| crystal | case | method | remark | +1/0 CTL referenced to the 4H-SiC VBM [eV] |
|---|---|---|---|---|
| C-on-Si substitutional center near the interface of SiO2 with the polar basal planes of 4H-SiC | site bound to 4 C in 4H-SiC, 3.8 Å from interface 2, where its (000-1) carbon face meets SiO2 | r2SCAN | one site in one model; one charge is only metastable; its depth differs with its charge; the same calculation in HSE06 missed its lab check | -0.47 |